First-principles data

compound	case	theory	remark	result
amorphous HfSiO4	reaction Si-O + H2 → Si-H + H-O of one molecule with one Si-O bond, at one 1.62 Å bond picked for a low transition state, with the attacked Si bonded to 4 O, and the leaving O to 1 Si and 2 Hf at angles of 98° and 155° to the bond	PBE0-D3(BJ) on r2SCAN+rVV10 geometries	a learned potential made the glass	theoretical gap of the cell at Γ (before the molecule comes) 6.72 eV; theoretical gap of the cell at Γ (with the molecule beside it, before it reacts) 6.72 eV
Si2N2O with an amorphous structure	reaction Si-N + H2O → Si-OH + H-N of one molecule with one Si-N bond, one scissile bond (1.87 Å) chosen for a low-lying product state, attacked Si centre bound to 1 O and 3 N, leaving-group N bound to 3 Si at 89° and 153° to the scissile bond	PBE0-D3(BJ) on r2SCAN+rVV10 geometries	a learned potential made the glass	theoretical gap of the cell at Γ (before the molecule comes) 4.96 eV; theoretical gap of the cell at Γ (with the molecule beside it, before it reacts) 4.93 eV; theoretical gap of the cell at Γ (in the product) 5.08 eV